Simulation summary

CoCp(CO)2 adsorbed on aminated monoclinic HfO2(001), with 3.8 bridging NH2 and 3.8 bridging OH per nm² (molecular adsorption, coverage 0.95 nm⁻²) was studied in r²SCAN+rVV10 (remark: the surface is metastable, as it has a lower form; at best metastable, as a reacted form is lower in r2SCAN+rVV10), where its net atoms-in-molecules (Bader) charge on the adsorbate equals 0.01 e and its ΔE_vac on adsorption equals -0.66 eV. A vacant In site at the P-core 90° Shockley partial dislocation in InP (space group F-43m, no. 216) (Burgers vector 1/6⟨112⟩, line along ⟨110⟩, glide plane (111), core structure: glide set, with the double-period reconstruction, one defect per 16.7 Å of line) was studied in r2SCAN (remark: this method missed its lab check in Si; includes the potential of a charged line, which depends on the cell; a neighbour fills the vacancy at the core or in the bulk), where its binding energy to the dislocation (positive = attractive) for a mid-gap Fermi level, charge state -1 at the core and +1 in the bulk equals 1.56 eV and its dislocation binding energy of the defect with charge -3, positive if attractive equals 1.83 eV. Within transition-state theory with Eckart tunneling on PW6B95-D3(BJ)//ωB97X-D3(BJ), the gas-phase protolysis TaH2(CH3O)Cp2 + CH3OH → TaH(CH3O)2Cp2 + H2 (remark: the same calculation in ωB97M-V missed its lab check on rates; part of the path wasn't followed, so the barrier may be higher) is found to have a log10 k at 100 °C (high-pressure limit, k in cm³ molecule⁻¹ s⁻¹) of -27.6, a log10 k at 200 °C (high-pressure limit, k in cm³ molecule⁻¹ s⁻¹) of -24.8, a log10 k at 300 °C (high-pressure limit, k in cm³ molecule⁻¹ s⁻¹) of -23.0 and a log10 k at 400 °C (high-pressure limit, k in cm³ molecule⁻¹ s⁻¹) of -21.7. Au replacing Si in 4H-SiC (4H polytype, charge -2, spin 1/2, on the hexagonal site of Si, about Cs symmetry, nucleus: C with 4 Si at 1.87 to 1.90 Å, 4.79 Å from the atom with the most spin, mean of 4 alike) was studied in HSE06, where its A(¹³C) principal value (smallest in magnitude) equals 3.48 MHz, its middle principal component of the carbon-13 HFC tensor (ordered by magnitude) equals 3.68 MHz, its largest-magnitude principal component of the carbon-13 HFC tensor equals 7.12 MHz and its core-polarization contribution to the ¹³C isotropic hyperfine coupling constant equals -1.06 MHz. Ir(CH2CHCH2)(CO)3 adsorbed on the Ir(211) surface precovered with 5.5 × 10^14 H atoms/cm² (cell cross-section 1.82 nm^2) was studied in rev-vdW-DF2 (remark: this method missed its lab check on clean surfaces; an adsorbed state may be short-lived; it may split as it lands), where its adsorption energy E_ads (negative = bound) equals -3.10 eV and its change in E_ads with respect to the pristine surface (positive = less strongly bound) equals 0.87 eV. Within DD-r²SCAN, Au on Si's site next to interstitial C in diamond cubic Si (space group Fd-3m) (net spin 1 μB at charge 0 and 0 μB at charge -1) (remark: the spin is unsure; the same atoms are lower as another defect; may be a broken-symmetry spin state; such values missed their lab check) is found to have a reorganisation energy λ for q = 0, starting at the q = -1 equilibrium geometry of 0.08 eV, an electron–phonon coupling strength (Huang–Rhys factor) in charge state 0, from the geometry of charge state -1 of 3.8, an accepting-mode phonon energy ħΩ for charge state 0, along the 0/-1 configuration coordinate of 21 meV, a reorganisation energy λ for q = -1, starting at the q = 0 equilibrium geometry of 0.09 eV, an electron–phonon coupling strength (Huang–Rhys factor) in charge state -1, from the geometry of charge state 0 of 3.9 and an accepting-mode phonon energy ħΩ for charge state -1, along the 0/-1 configuration coordinate of 22 meV. Within r²SCAN+rVV10, tin-doped ZrO2 in the polar Pca2_1 phase, Sn on 6.25% of cation sites ((001) film, in-plane biaxial strain +2%, a single quasi-random Zr30Sn2O64 configuration) is found to have a CN_eff(Sn) of 5.9, a mean bond length at Sn sites of 2.091 Å, a CN_eff(Zr) of 6.5, a mean bond length at Zr sites of 2.152 Å, a CN_eff(O) of 3.3 and a mean bond length at O sites of 2.149 Å. Within PBEsol, BaF2 (space group Fm-3m) (fluorite-type structure, in tension along [111], other stresses relaxed) is found to have a true stress at 15% tensile strain of 5.62 GPa and a true stress at 17.5% tensile strain of 5.43 GPa. A B–Y defect pair (B_Al–Y_Al) in AlN (charge +1, spin 1/2, about Cs symmetry, nucleus: N with 4 Al at 1.86 to 1.89 Å, 2.92 Å from the atom with the most spin, mean of 2 alike) was studied in DD-PBE0 on HSE06 geometries, where its isotropic hyperfine parameter A_iso of ¹⁴N equals 3.43 MHz, its axial part b of the ¹⁴N hyperfine interaction (A∥ = a_iso + 2b) equals 2.62 MHz, its e²Qq/h (¹⁴N) equals -0.22 MHz and its spin-up minus spin-down electron count in the atom's Voronoi cell equals 0.045 electrons. Within HISS, a Ge DB (Ge_2Si back-bonded) near SiO2/relaxed Si0.25Ge0.75(001) (0.5 Å into the Si0.25Ge0.75 from interface 2, total charge 0, reaction: Ge-H + HF → Ge-F + H2) (remark: one path at one site in one model; the products have a lower arrangement; not checked against measurements) is found to have an activation energy of the reverse reaction of 1.22 eV and a reaction energy, ΔE of 0.62 eV. The reaction Si-O + H2 → Si-H + H-O of one molecule with one Si-O bond in MgSiO3 in non-crystalline form (one low-TS site: 1.56 Å Si–O bond, target Si with 4 O nearest neighbours, departing O with 1 Si and 1 Mg nearest neighbours at an angle of 144° to the bond, at the saddle point) was studied in r²SCAN+rVV10 (remark: a learned potential made the glass; the attacked bond doesn't fully break), where its QTAIM charge of the attacked Si center equals 3.20 e, its net atomic charge of the leaving O from Bader analysis equals -1.52 e, its q_Bader(attacking H of the molecule) equals -0.60 e and its AIM charge on the hydrogen atom being transferred equals 0.58 e. Hf on Al's site next to a vacancy of O in alpha-Al2O3 (space group R-3c) (charge -1, spin 1, about C1 symmetry, nucleus: O with 4 Al at 1.86 to 1.98 Å, 3.23 Å from the atom with the most spin) was studied in HSE06 (remark: the ground state is unsure), where its smallest-magnitude principal value of the ¹⁷O hyperfine tensor equals -30.5 MHz, its ¹⁷O principal hyperfine coupling constant (middle by magnitude) equals -30.7 MHz, its largest-magnitude principal value of the ¹⁷O hyperfine tensor equals -38.8 MHz and its A_iso^core(¹⁷O) equals 1.52 MHz. Ru on the W site at the (112)[1-10] symmetric tilt grain boundary in C11b WSi2 (solute concentration at the boundary of 1 atom/0.82 nm²) was studied in RPBE (remark: not checked against measurements), where its energy change on moving the solute from a substitutional site in bulk WSi2 to the most stable segregation site equals -0.36 eV. Rh substituted for one Ta atom 3.7 Å beneath the N-terminated (10-11) surface of ε-TaN was studied in r²SCAN+rVV10 on rescaled rev-vdW-DF2 geometries (remark: the same calculation in rev-vdW-DF2 missed its lab check on pure metals; metastable, as a structure with a displaced host atom lies lower), where its substitutional energy of Rh at the Ta site (μ_Rh and μ_Ta from the pure solids) equals 4.53 eV. An O atom (bonded to 2 In and 2 Zn; 3.18 Å from the defect) at interstitial H (charge +1; as a hydroxyl; nearest metals Zn at 2.4 Å, Zn at 2.4 Å, Zn at 2.6 Å, In at 2.6 Å and In at 2.9 Å) in amorphous In-Zn oxide (In:Zn = 1:3) was studied in HSE06 on r²SCAN geometries (remark: such values missed their lab check; a learned potential made the glass), where its ¹⁷O C_Q equals 2.43 MHz. An O atom (bonded to 4 Al at 1.75 to 2.22 Å; 3.0 Å from the defect's centre; 2.2 Å into the amorphous Al2O3 from the interface) at an O vacancy (charge +2; 3.0 Å into the amorphous Al2O3 from the interface) in a stack of non-crystalline ZrO2 layer over a non-crystalline Al2O3 underlayer was studied in r²SCAN ΔSCF on HSE06 geometries (remark: atoms' shifts narrowly missed their lab check; one small model of the interface; includes a wider rearrangement of the stack), where its O 1s BE shift vs. the same atom without the defect equals 0.88 eV. Within LAK on r²SCAN geometries, an H atom (of a hydroxyl; nearest O at 0.999 and 1.70 Å; its O has Ga at 1.87 Å (which has 4 O), In at 2.19 Å (5 O)) at interstitial H (charge +1; as a hydroxyl; nearest metals Ga at 2.4 Å, In at 2.6 Å, Ga at 2.7 Å, Ga at 2.9 Å and Ga at 3.0 Å) in amorphous In-Ga oxide (In:Ga = 1:5) (remark: such values missed their lab check, which had only other elements; a learned potential made the glass) is found to have a ²H quadrupolar coupling constant (C_Q) of 0.193 MHz and a η (EFG) of 0.16. Al3Sc (space group Pm-3m) (L12 structure, in shear on (111) along [-1-12], other stresses relaxed) was studied in r2SCAN (remark: not checked against measurements; approximate; only a few wavevectors were tested), where its true stress at the onset of the first instability (soft phonon mode) equals 10.7 GPa and its engineering shear strain at the onset of instability equals 19.0 %. Within LAK with a full core hole on r²SCAN geometries, an O atom (neighbours In at 2.10 Å (which has 5 O), In at 2.12 Å (6 O), In at 2.16 Å (6 O), In at 2.24 Å (6 O)) in non-crystalline In–Ga–Zn oxide with [In]:[Ga]:[Zn] = 4:1:1 (non-defective cell, melt-quench realization 2, spectrum broadened by 1 eV, photon energies calibrated using the experimental ZnO peak) (remark: such values missed their lab check; a learned potential made the glass) is found to have an oxygen K-edge photoabsorption onset (defined by σ reaching 0.25 Mb) of 531.72 eV, an O K-edge XAS intensity-weighted average energy (IWAE, 528–548 eV) of 538.54 eV, a photon energy of the 1st of 4 absorption maxima at the oxygen K edge of 533.2 eV, an O K-edge NEXAFS peak energy (2nd peak out of 4) of 536.7 eV, a photon energy at the 3rd of 4 O K-edge absorption maxima of 539.1 eV and an O K-edge NEXAFS peak position (4th of 4) of 546.6 eV. The reaction MeOH → OMe* + H* (dissociative adsorption) on bare InAs(110) (1.57 nm² cell) was studied in transition-state theory on ωB97M-V//r²SCAN+rVV10 (remark: r2SCAN+rVV10 missed its lab check on barriers), where its log10 of the rate in s⁻¹ per unoccupied site for gas-phase reactant at 1 Torr crossing the barrier at 200 °C equals -5.9, its log10 of the rate in s⁻¹ per unoccupied site for gas-phase reactant at 1 Torr crossing the barrier at 300 °C equals -4.5, its log10 of the rate in s⁻¹ per unoccupied site for gas-phase reactant at 1 Torr crossing the barrier at 400 °C equals -3.5, its log10 of the surface reaction rate constant in s⁻¹, starting from the adsorbed state, at 100 °C equals -8.8, its log10 of the surface reaction rate constant in s⁻¹, starting from the adsorbed state, at 200 °C equals -4.4 and its log10 of the surface reaction rate constant in s⁻¹, starting from the adsorbed state, at 300 °C equals -1.4. a T-phase (P42/nmc) ZrO2 (101) film with 6 layers of metal ions and vacuum on both sides (indexed on a 3.6 × 3.6 × 5.2 Å cell, with 2 H2O taken up on each face, doped with 2 N for O and 1 O vacancy per 45 Å² cell, dopants in the outermost cation layer) was studied in r²SCAN+rVV10 (remark: this method missed its lab check), where its seg. energy w.r.t. film centre (negative = favourable) equals -1.727 eV per N. a single B adatom on bare CoSi2(111), ending in a Si-Co-Si trilayer was studied in RPBE (remark: the same calculation in r2SCAN+rVV10 missed its lab check on barriers; it lies within the top layers, so is no ordinary adatom), where its adatom migration barrier for hopping in the most favorable direction equals 1.256 eV. Within r²SCAN ΔSCF on r²SCAN+rVV10 geometries, an O atom (bonded to N, and to Cu of the surface) of intact adsorbed N2O on bare Cu(100) surface (areal coverage of 0.99 per square nanometer) (remark: not checked against measurements; at best metastable, as a reacted form is lower) is found to have an O 1s BE shift (after adding the work function of the surface without adsorbates, reference: O attached to N in N2O vapor) of -7.07 eV, an O 1s BE shift, initial-state part (adsorbate-free surface WF added, reference: O bonded to N in gas-phase N2O) of -2.26 eV and an O 1s BE shift due to final-state effects, referenced to O bound to N in N2O vapor (WF of the adsorbate-free surface added to the BE) of -4.81 eV. Cr substituting for Os at the I2 intrinsic stacking fault on (0001) in Os (space group P63/mmc, no. 194) was studied in PBEsol on r²SCAN geometries (remark: not checked against measurements; the guest's magnetic state differs between sites; this method finds another magnetic state), where its segregation energy at the site closest to the fault plane (negative = bound) equals 0.153 eV. Within rev-vdW-DF2, solid Al2(C6H14NO)2(Me)4 (C6H14NO has SMILES CC(C)N([O-])C(C)C) (molecular crystal, sp. gr. P-1, Z(primitive) = 1) (remark: this method missed its lab check on differences between like compounds; melting and decomposition are ignored; this method overstates metal-organics' vapor pressures, on average over tenfold; a very soft mode may overstate the entropy and pressure; this functional's sublimation energies depend on the pseudopotentials) is found to have a common logarithm of the equilibrium vapor pressure in Pa at 25 °C of -5.1, a common logarithm of the equilibrium vapor pressure in Pa at 125 °C of 0.6, a common logarithm of the equilibrium vapor pressure in Pa at 175 °C of 2.4, a common logarithm of the equilibrium vapor pressure in Pa at 225 °C of 3.9 and a temperature for a sublimation pressure of 1 Torr of 439 K. Within r²SCAN+rVV10//rev-vdW-DF2, the reaction CH3CCH* → CH3CC* + H* on W(110) (remark: not checked against measurements) is found to have a surface reaction energy ΔE, each adsorbate in its own cell of -0.12 eV. Within PW6B95-D3(BJ)//ωB97X-D3(BJ), the reactant complex of the gas-phase ligand exchange Ti(N(CH3)2)3Cp + AlCl3 → Ti(N(CH3)2)3Cl + AlCpCl2 (spin multiplicity 1) (remark: not checked against measurements) is found to have an enthalpy change from the free reactants at 298 K of -183.1 kJ mol⁻¹. the gas-phase silylation reaction InF3 + SiH2Cl2 → In(SiHCl2)F2 + HF was studied in ωB97M-V//ωB97X-D3(BJ), where its Eckart tunnelling correction κ for the highest-energy TS at 100 °C equals 1.3, its Eckart tunnelling correction κ for the highest-energy TS at 200 °C equals 1.2, its Eckart tunnelling correction κ for the highest-energy TS at 300 °C equals 1.1 and its Eckart tunnelling correction κ for the highest-energy TS at 400 °C equals 1.1. Within ωB97M-V//ωB97X-D3(BJ), the gas-phase reaction between IrH(CO)4 and SiCl2 yielding the insertion product Ir(SiHCl2)(CO)4 (remark: this method missed its lab check on transition metals' reaction enthalpies) is found to have an enthalpy of reaction at 298 K of -180.0 kJ mol⁻¹, a free enthalpy of reaction ΔrG at 100 °C and 1 bar of -114.0 kJ mol⁻¹, a free enthalpy of reaction ΔrG at 200 °C and 1 bar of -95.4 kJ mol⁻¹, a free enthalpy of reaction ΔrG at 300 °C and 1 bar of -76.8 kJ mol⁻¹ and a free enthalpy of reaction ΔrG at 400 °C and 1 bar of -58.3 kJ mol⁻¹. An O atom (bonded to 1 In, 1 Ga and 1 Zn; 2.84 Å from the defect) at an O vacancy holding one H (charge -1; as H on metal; the missing O was bonded to 2 Ga and 1 Zn; nearest metals Ga at 1.5 Å, Ga at 1.7 Å, Zn at 2.3 Å, Ga at 3.2 Å and Ga at 3.3 Å) in non-crystalline In–Ga–Zn oxide with [In]:[Ga]:[Zn] = 1:3:2 was studied in LAK on r²SCAN geometries (remark: such values missed their lab check; a learned potential made the glass; metals trap two of the electrons, and in HSE06 such forms are almost never as stable as charge +1), where its ¹⁷O C_Q equals 4.97 MHz. N_i diffusion in TaSi2 (space group P6222, no. 180) (fastest diffusion direction, in the (001) plane, p(NH3) = p(H2) = 1 bar, assuming a dilute solution and no compound formation) was studied in r²SCAN + harmonic transition-state theory (remark: not checked against measurements; a lower path may have been missed), where its base-10 logarithm of the permeability in atoms per meter per second at 100 °C equals -22.7, its base-10 logarithm of the permeability in atoms per meter per second at 400 °C equals -2.2 and its base-10 logarithm of the permeability in atoms per meter per second at 800 °C equals 7.6. Within r2SCAN, ZnO (wurtzite), Si content 4.17% of cation sites, compensating cation vacancies 4.17% of cation sites (no applied stress, one quasirandom Zn44Si2O48 supercell, single-domain homogeneous reversal by way of the h-BN-type structure) (remark: not checked against measurements) is found to have an energy barrier to polarisation reversal, ΔEb of 108.2 meV per formula unit, a reaction energy of polarization switching, E_final − E_initial, without dopant rearrangement of 0.0 meV per formula unit and a spontaneous polarization Ps (half the switched charge along c) of 85.2 μC/cm².